Formula	Symmetry	Functional	Result
ScMg<sub>2</sub>Cu	Cmcm	r2SCAN	scandium 3d occupation number per atom 2.0; centre of gravity of the occupied Sc 3d states with respect to the Fermi energy -1.33 eV; copper 3d occupation number per atom 9.8; centre of gravity of the occupied Cu 3d states with respect to the Fermi energy -3.37 eV
lithium yttrium bromide	C2	r2SCAN+rVV10	hole effective mass m<sub>h</sub>* at 11° from the (001) normal 0.97 m_0; hole effective mass at 11° from the a axis 2.8 m_0; hole mass along the b-axis 5.3 m_0
CaAu<sub>4</sub>Al<sub>4</sub>	P4<sub>2</sub>/nmc	r2SCAN	volume 19.2 Å³ per atom
titanium trifluoride	C2/c	r2SCAN+U	hole effective mass m<sub>h</sub>* at 17° from the (001) normal 8.4 m_0; hole mass along the b-axis 19 m_0; hole effective mass at 17° from the a axis 31 m_0
Na2B29	Imm2	r2SCAN	absorption cross section per particle volume (C<sub>abs</sub>/V) for a small sphere immersed in water, 400 to 700 nm 6.0 μm²/μm³; absorption cross section per particle volume (C<sub>abs</sub>/V) for a small sphere immersed in water, 700 to 1350 nm 5.7 μm²/μm³
Hf3Rh2Zn3	P-62m	r2SCAN	computed E<sub>gap</sub> with SO coupling 0.00 eV
A15 Mo<sub>3</sub>Os	Pm-3n	r2SCAN	unscreened intraband plasma energy 5.11 eV; energy of the lowest plasmon mode 11.27 eV; plasmonic FOM (−Re ε/Im ε) at 633 nm 0.31; solar absorptivity of the opaque material 28 %; visible light transmittance of a 10 nm film 12 %; average interband ε₂ between 800 and 2500 nm 87
WMo3Te2Se2S4	P3m1	r2SCAN+rVV10	onset of interband transitions 0.97 eV; solar absorptivity of the opaque material 60 %; visible light transmittance of a 10 nm film 32 %; hyperbolic spectral bandwidth Δ(ħω) 0.00 eV; average interband ε₂ between 800 and 2500 nm 1.8
Rb2AgF6	I4/mmm	r2SCAN	volume 17.6 Å³ per atom
Ca<sub>2</sub>Mg<sub>3</sub>Pt<sub>2</sub>Ga	Cm	r2SCAN	Pt–Ga nearest-neighbor distance 2.62 Å; Mg–Pt nearest-neighbor distance 2.66 Å; Ca–Pt nearest-neighbor distance 2.93 Å
manganese(II) chloride	P-3m1	r2SCAN+U+rVV10	manganese 3d occupation number per atom 5.2; occupied Mn 3d band center relative to the valence band maximum -2.81 eV; chlorine 3p occupation number per atom 5.6; occupied Cl 3p band center relative to the valence band maximum -2.61 eV
Ba4AuO	I41/a	r2SCAN	V<sub>zz</sub>(Ba) -16.8 ×10²¹ V/m²; (V<sub>xx</sub> − V<sub>yy</sub>)/V<sub>zz</sub> at the Ba site 0.65; abs(C<sub>Q</sub>) for Ba 95.6 MHz; highest ν<sub>NQR</sub>(Ba) 51.1 MHz; V<sub>zz</sub>(O) 0.53 ×10²¹ V/m²; (V<sub>xx</sub> − V<sub>yy</sub>)/V<sub>zz</sub> at the O site 0.00